Calculated properties

MoMn2B4 (space group Immm)
functional: r2SCAN meta-GGA
reflectance at 450 nm: 52 %
reflectance at 550 nm: 54 %
reflectance at 633 nm: 54 %
reflectance at 650 nm: 54 %

PaHfMoO$_{6}$ (space group P$\bar{3}$1c)
functional: r²SCAN+U
electron effective mass m*: 24.00 m_0

murdochite-type Mg$_{6}$MnO$_{8}$
functional: r²SCAN+U
Mn–O nearest-neighbor distance: 1.91 angstrom
Mg–O nearest-neighbor distance: 2.09 angstrom

AcNiRhO$_{6}$ (space group P312)
functional: r²SCAN+U
hole effective mass m$_{h}$* in the (001) plane: 5.6 m_0

La$_{3}$RuSb (space group Pnma)
functional: r²SCAN+rVV10
electric field gradient V$_{zz}$ at Ru: 10.4 ×10²¹ V/m²
Ru-site field-gradient asymmetry parameter: 0.87
magnitude of C$_{Q}$(Ru): 115 MHz
highest-frequency Ru NQR line: 31.2 MHz
electric field gradient V$_{zz}$ at Sb: -1.33 ×10²¹ V/m²
Sb-site field-gradient asymmetry parameter: 0.38

BaNiScTe$_{3}$ (space group C2/m)
functional: r²SCAN+rVV10
net magnetization: 0.00 Bohr magnetons per atom

Zr$_{3}$Pd$_{2}$PtGa$_{3}$ (space group P$\bar{6}$)
functional: r2SCAN meta-GGA
unscreened intraband plasma energy: 1.61 eV
unscreened plasma energy (minimum over polarisation directions): 1.07 eV
energy of the lowest plasmon mode: 15.08 eV
solar absorptivity of the opaque material: 45 %
daylight transmission at 10 nm thickness: 17 %
spectral width of the hyperbolic regime: 0.00 eV

Sr$_{2}$PbO$_{4}$ (space group Pbam)
functional: r2SCAN meta-GGA
occupation n_6s per Pb atom: 1.0
centroid of the occupied Pb 6s PDOS (E$_{VBM}$ = 0): -6.21 eV
occupation n_6p per Pb atom: 0.9
centroid of the occupied Pb 6p PDOS (E$_{VBM}$ = 0): -2.60 eV
occupation n_2p per O atom: 5.1
centroid of the occupied O 2p PDOS (E$_{VBM}$ = 0): -1.18 eV

ScIBr (space group P2$_{1}$/m)
functional: r²SCAN+rVV10 shifted to the HSE06 gap
calculated energy difference ΔE (absorption onset minus band gap): 0.01 eV
direct-transition absorption onset at α = 10 × 10⁴ cm⁻¹: 0.67 eV
α$_{direct}$ at λ = 589 nm: 29 per μm
limiting efficiency of a 0.5-micrometre-thick solar cell based on the direct absorption spectrum: 20.9 %

Mg$_{2}$HfO$_{4}$ (space group C2/m)
functional: r2SCAN meta-GGA
electron effective mass m*: 0.57 m_0

Mg8PdZn3 (space group P2)
functional: r2SCAN meta-GGA
worst-axis ρ$_{0λ}$: 29.8 ×10⁻¹⁶ Ω m²

NaPb$_{2}$MnF$_{11}$ (space group C2/m)
functional: r²SCAN+U
electron effective mass m*: 0.67 m_0